DFT results

With SevenNet-l3i5 (machine-learned potential), we obtain for La₂O₂Sb₂TiZn (P4̄m2, No. 115) an energy of formation of -1.74 eV/atom. Calculations on Lu2IrCo (P4/mmm) with PET-OMat-S (machine-learned potential) yield an energy of formation of -0.63 eV/atom. Calculations on Ni₃Pd (Imm2, No. 44) with DFT-r2SCAN (remark: doubtful: it includes the strain energy of another functional's geometry) yield an energy of formation of 0.09 eV/atom. With DFT-r2SCAN, we obtain for ordered Mg₀.₂₅Hg₀.₇₅Se (C2/m, No. 12) an energy of formation of -0.43 eV/atom. With DFT-PBEsol, we obtain for Ag₂BiF₈Sr (P1̄, No. 2) an energy of formation of -2.18 eV/atom. Calculations on Ag₃In₂Sn₃ (R3̄m, No. 166) with MS0 (remark: doubtful: it includes the strain energy of another functional's geometry) yield an energy of formation of 0.05 eV/atom. With PET-OMat-S (machine-learned potential), we obtain for TiVPd10 (C2/m) an energy of formation of -0.36 eV/atom. With DFT-r2SCAN, we obtain for BaO₆ScSrTi (F4̄3m, No. 216) an energy of formation of -3.25 eV/atom. Calculations on AgBaBr₆ (R3̄m, No. 166) with DFT-PBEsol yield an energy of formation of -1.01 eV/atom. With PET-OMat-S (machine-learned potential), we obtain for Ru2Co8Ni (C2/m) an energy of formation of 0.11 eV/atom. With DFT (LDA), we obtain for CaZn (Pnma, No. 62) an energy of formation of -0.24 eV/atom. With r2SCAN+D3(BJ), we obtain for CuO₃Sn₂ (Pmmn, No. 59) an energy of formation of -1.11 eV/atom. Calculations on MoPd2Cu (Fmmm) with MACE-MPA-0 (machine-learned potential) yield an energy of formation of 0.02 eV/atom. Calculations on HfOTi₃ (Pm3̄m, No. 221) with DFT-PBEsol yield an energy of formation of -1.14 eV/atom. With DFT (LDA), we obtain for KLaZr2O6 (Amm2) (remark: doubtful: it includes the strain energy of another functional's geometry) an energy of formation of -3.56 eV/atom. With WC, we obtain for Ni₂Pt (P3̄m1, No. 164) an energy of formation of 0.01 eV/atom. Calculations on HgTe (F-43m) with DFT (LDA) yield an energy of formation of -0.11 eV/atom. Measurements on it find a formation enthalpy of -7.6 kcal/mol (298 K). With DFT-PBEsol, we obtain for Co₅Rh (P6̄2m, No. 189) an energy of formation of 0.03 eV/atom. Calculations on ReS₈TaW₂ (Cm, No. 8) with DFT (LDA) (remark: doubtful: it includes the strain energy of another functional's geometry) yield an energy of formation of -1.03 eV/atom. Calculations on Mn₂Mo₃ (P4/mmm, No. 123) with DFT-PBEsol yield an energy of formation of 0.13 eV/atom. Calculations on C₂Fe₂La (I4/mmm, No. 139) with PET-OMat-S (machine-learned potential) yield an energy of formation of -0.27 eV/atom. With DFT-r2SCAN, we obtain for As₄Rh₃V (Pm, No. 6) an energy of formation of -0.54 eV/atom. With DFT-PBEsol, we obtain for Pb₇Se₆Te (C2/m, No. 12) an energy of formation of -0.51 eV/atom. Calculations on O₈Pb₅Sn₃ (I4mm, No. 107) with DFT-r2SCAN yield an energy of formation of -1.34 eV/atom.